DFT results

When SnGeSi2O8 (Pmmm) (+2% biaxial strain in the (001) plane) is calculated with GGA-PBEsol, the lattice constant a is 2.927 Å, the lattice constant b is 6.355 Å, the lattice constant c is 6.263 Å, the density is 5.352 g/cm³, the mean distance to the nearest neighbour is 1.858 Å and the shortest distance from Si to its first shell of neighbours is 1.780 Å.
We ran rev-vdW-DF2 on W2SSeTe2 (P3m1) and found that its lattice constant a is 3.377 Å, its lattice constant c is 13.45 Å, its density is 9.177 g/cm³ and its mean distance to the nearest neighbour is 2.604 Å.
When ordered Si0.5Ge0.5 (P21/m) ((001) biaxial strain, ε = +2%) is calculated with GGA-PBEsol, the lattice constant a is 5.644 Å, the lattice constant b is 4.002 Å, the lattice constant c is 7.780 Å, the density is 3.807 g/cm³, the mean distance to the nearest neighbour is 2.388 Å and the shortest distance from Si to its first shell of neighbours is 2.362 Å.
We ran GGA-PBE on Sr2ZrTiO6 (I4/m) (8 GPa) and found that its lattice constant a is 5.583 Å, its lattice constant c is 8.059 Å, its density is 5.424 g/cm³, its mean distance to the nearest neighbour is 2.091 Å, its shortest distance from O to its first shell of neighbours is 1.954 Å and its longest distance from O to its first shell of neighbours is 2.067 Å.